Computed values

lanthanum gallium selenide (La₅GaSe₄) (I4/m, No. 87), (100) surface, 19.2 Å thick film
functional: vdW-DF
electron work function: 2.33 eV

Sr2MnFeO6 (P4/mmm), neutral Mn vacancy, 40-atom cell
functional: HSE12s
total magnetization of the cell: 21 μ_B
maximum spin magnetic moment on a single atom: 3.873 μ_B